SnSi5C6 (Cm), uniaxial strain ∥ [001]: -0.75% by GFN1-xTB (tight binding) → hole mass (harmonic mean over directions) 1.335 m_e, energy relative to the unstrained cell 0.836 meV/atom, uniaxial stress, positive in tension -3.043 GPa
LaO (Fm-3m) by WC → density of states within about 0.2 eV of the Fermi level 0.495 states/eV per atom, mean Fermi velocity 7.098 10⁵ m/s
AlIn2P3 (P3m1) by PET-OMAD-S+D3(BJ) (machine-learned potential) → shear modulus (Hill average) 32.87 GPa, Young's modulus (Hill average) 85.97 GPa, elastic constant C11 124.8 GPa, elastic constant C12 52.54 GPa, elastic constant C13 44.32 GPa, elastic constant C33 138.3 GPa
Ca2Mg4PBi3 (Cm) by PET-MAD-S 1.6+D3(BJ) (machine-learned potential) (remark: without LO-TO splitting) → top optical phonon 300 cm⁻¹
HgPbTe2 (P4/mmm) by PET-MAD-S 1.6 (machine-learned potential) → elastic constant C44 11.76 GPa, Poisson's ratio (Hill average) 0.308, longitudinal speed of sound in a polycrystal 2.771 km/s, transverse speed of sound in a polycrystal 1.459 km/s, elastic Debye temperature 153.0 K
CdBa2TeS6 (I4/m) by DFT-LDA → density of states within about 0.2 eV of the Fermi level 0.206 states/eV per atom
InY2P3 (P-6m2) by GGA-PBEsol → energy of formation -0.93 eV per atom
Sc4AlN5 (Immm), +1.5% biaxial strain in the (001) plane by r²SCAN → energy relative to the unstrained cell 7.549 meV/atom, mean in-plane stress, positive in tension 7.293 GPa
Sc2ZnO4 spinel by DFT-LDA → hole mass (harmonic mean over directions) 0.957 m_e
MnTe (Cmcm) by GGA-PBEsol → density of states within about 0.4 eV of the Fermi level 0.701 states/eV per atom, largest spin moment on one atom 3.411 μB [expt.: MnTe (NiAs type, P63/mmc): ordered moment = 5 μB (for Mn)]
MoSSe, 2D sheet, +1% in-plane biaxial strain by r²SCAN (remark: without LO-TO splitting) → top optical phonon 436 cm⁻¹
1T-SnSSe by HSE06@PBE → calculated smallest direct gap 1.982 eV
Ga5AlN6 (P31m), +1.5% biaxial strain in the (0001) plane by GFN1-xTB (tight binding) → volume 13.1 Å³ per atom
PbSiC2 (R3m) by HSE06@PBE → calculated smallest direct gap 1.447 eV
BiSr (Cmcm), under 6 GPa by GGA-PBEsol → longest distance from Sr to its first shell of neighbours 3.803 Å, change in volume -13.14 %
ZrHfSrPbO6 (F-43m) by WC → volume 14.1 Å³ per atom